First-principles data

FeTiO3 (iron(II) titanate) [#2] by r²SCAN+U => net magnetic moment μ 0.00 Bohr magnetons per atom
K3AgSe [#62] by r²SCAN+rVV10 => shear elastic modulus 4 GPa, Young's modulus (Y) 10 GPa
Ti2Os4AlSb [#123], (113) surface plane by DFT-r2SCAN => E_surf 2.67 J m⁻²
Rb2NaLiCa4I12 [#14] by DFT-HSE06 => computed bandgap energy 4.92 eV